Simulation summary

compound; system; theory; remark; binding energy to a neighbouring Ni vacancy (positive if they attract) [eV]; barrier to hop into a neighbouring Ni vacancy [eV]
amorphous Ni₅₀Ta₅₀ with one Ni atom replaced by Ga; site-averaged; r2SCAN; "not checked against measurements; a learned potential made the glass; only 2 sites gave a value; sites were chosen for an easy hop of the host's atom"; -0.04; 1.50